| compound | case | functional | result |
|---|---|---|---|
| reactant complex of the gas-phase ligand exchange TiCpCl3 + BH3 → TiHCpCl2 + BH2Cl | singlet | ωB97X-D3(BJ) | length of the Ti–Cl bond that is cleaved in the reaction 2.27 Å; Ti-Cl MBO (bond broken on reaction) 0.91; length of the B–H bond that is cleaved in the reaction 1.20 Å; B-H MBO (bond broken on reaction) 0.96; r(Ti–H) for the bond made in the reaction 3.24 Å; Mayer bond order of the new Ti–H bond made by the reaction 0.00 |
| gaseous TiCl3(OCH2CF3) | - | PBE0-D3(BJ) | r(Ti-Cl) between the central atom and the ligand 2.176 Å; r(Ti-O) between the central atom and the ligand 1.738 Å; intrinsic atomic orbital charge on the central Ti 1.27 e; net atomic charge of the central titanium atom by Bader partitioning 2.15 e |